According to r2SCAN+rVV10 with HSE06 band edges, the cubic NaF(100)/anti-Ruddlesden–Popper Ca4Bi2O(001) heterojunction has a VBO (film − the substrate) of -6.32 eV and a CBO (film − the substrate) of 1.60 eV.

According to r2SCAN+rVV10 with HSE06 band edges, the orthorhombic BaTiO3(010)/cubic RuSi(110) heterojunction has a VBO (film − the substrate) of -3.14 eV and a CBO (film − the substrate) of -0.320 eV.

According to r2SCAN with HSE06 band edges, the TiSi/GaP(110) interface (remark: this method failed a lab check: a barrier's change between two contacts on one III–V crystal; this method failed a lab check: a barrier's change between two nitrides or other such compounds on Si or Ge) has an Ec − EF at the interface of 1.00 eV and an EF − Ev at the interface of 1.23 eV.

Experimentally, Ta2AlC (P63/mmc) has a density of 11.46 g/cm³. At the r²SCAN level, Ta2AlC MAX phase (P63/mmc) shows a calculated density of 11.67 g cm⁻³, an E_hull (compound itself excluded from the hull) of 5 meV/atom, a cohesive energy of the solid of 7.37 eV per atom and a N(EF) of 0.31 per eV per atom.

At the r2SCAN+rVV10 level, the β-ZrMo2O8(001)/cubic Ge(110) interface shows a work of separation of 0.857 J m-2, a shortest film–substrate distance of 1.81 Å and an interface dipole of 0.611 eV.

At the r2SCAN+rVV10 with HSE06 band edges level, the trirutile ZnSb2O6(101)/orthorhombic BeSiN2(010) heterojunction shows a VBO (film − the substrate) of -0.408 eV and a CBO (film − the substrate) of -4.10 eV.

According to r2SCAN+rVV10 with HSE06 band edges, the cubic MgAu(110)/rhombohedral YOF(0001) contact (remark: this method failed a lab check: a barrier's change between two metals on one substrate) has an Ec − EF at the interface of 1.96 eV and an EF − Ev at the interface of 4.70 eV.

According to r²SCAN, the Hf3Ge2/Si(001) interface has an interfacial energy σ of 0.577 J m-2.